Simulation summary

Crystal; Space group; System; Functional; Result
SnZrSe2Te2; -; 2D slab, isotropic in-plane strain of +1.2%; PET-OMAD-S (machine-learned potential); "strain energy 2.253 meV/atom; average in-plane stress (tensile positive) 0.668 N/m"
ordered Ge0.5Si0.5O2; Cmmm, orthorhombic; shear strain of +3% between the [010] and [100] directions; DFT-LDA; "strain energy 1.938 meV/atom; shear stress τ 2.461 GPa"
In4Ga2P3As3; Cm, monoclinic; -1% uniaxial strain parallel to [001]; r2SCAN meta-GGA; "strain energy 0.532 meV/atom; longitudinal stress in uniaxial tension (+) or compression (−) -0.655 GPa"
Al3P2As; Imm2, orthorhombic; -1% uniaxial strain parallel to [001]; AM05; "strain energy 0.520 meV/atom; longitudinal stress in uniaxial tension (+) or compression (−) -0.771 GPa"
SnGeSeTe; -; sheet, +0.8% uniaxial strain along a shortest lattice vector; rev-vdW-DF2; "strain energy 0.198 meV/atom; uniaxial membrane stress (negative in compression) 0.360 N/m"
MgZnO2; P3m1; -3% uniaxial strain along [0001]; DFT (PBEsol); "strain energy 3.266 meV/atom; longitudinal stress in uniaxial tension (+) or compression (−) -2.516 GPa"
orthorhombic tridymite (SiO2); C2221, orthorhombic; +3% uniaxial strain parallel to [010]; MACE-MPA-0 (machine-learned potential); "strain energy 2.923 meV/atom; longitudinal stress in uniaxial tension (+) or compression (−) 1.984 GPa"
BiSb3Se2Te4; R3m, rhombohedral; under biaxial strain of -4.5% in the (0001) plane; DFT-LDA; "strain energy 34.16 meV/atom; average of the two in-plane principal stresses (tension taken as positive) -4.240 GPa"
ordered Si0.5Ge0.5; Pmma, orthorhombic; under biaxial strain of +0.5% in the (001) plane; Tersoff (force field); "strain energy 0.497 meV/atom; average of the two in-plane principal stresses (tension taken as positive) 0.746 GPa"
ordered Sc0.5In0.5N; P4/mmm, tetragonal; +1% uniaxial strain parallel to [110]; PET-MAD-S 1.6 (machine-learned potential); "strain energy 0.934 meV/atom; longitudinal stress in uniaxial tension (+) or compression (−) 2.497 GPa"
FeGa3; P42/mnm; +2.4% biaxial strain in the (001) plane; PET-OMat-S (machine-learned potential); "strain energy 9.845 meV/atom; average of the two in-plane principal stresses (tension taken as positive) 3.996 GPa"
InGaAlAs3; Cm, monoclinic; -1% uniaxial strain parallel to [001]; SevenNet-l3i5 (machine-learned potential); "strain energy 0.421 meV/atom; longitudinal stress in uniaxial tension (+) or compression (−) -0.521 GPa"
Sn2GeSiO8; Cmmm; +1.5% biaxial strain in the (001) plane; DFT (PBE); "strain energy 4.741 meV/atom; average of the two in-plane principal stresses (tension taken as positive) 4.593 GPa"
Cu2HgSnSe4; I-4; +2% biaxial strain in the (001) plane, other dimensions held; SevenNet-l3i5 (machine-learned potential); "strain energy 6.876 meV/atom; average of the two in-plane principal stresses (tension taken as positive) 2.058 GPa"
W5Mo2; Fmmm; -1.5% biaxial strain in the (001) plane; EAM (force field); "strain energy 12.48 meV/atom; average of the two in-plane principal stresses (tension taken as positive) -8.637 GPa"
PbGe5; C2/m; -1.5% uniaxial strain along [100]; PET-MAD-S 1.6 (machine-learned potential); "strain energy 1.343 meV/atom; longitudinal stress in uniaxial tension (+) or compression (−) -1.103 GPa"